Simulation summary

We ran DFT (PBEsol) on Cl at the Rh Σ3 (112)[1-10] symmetric tilt GB (fcc) (one solute atom per 0.71 nm²) (remark: the same calculation in r2SCAN missed its lab check) and found that its ΔE_seg for the most stable segregation site, bulk Rh substitutional reference (negative = attractive) is -1.12 eV.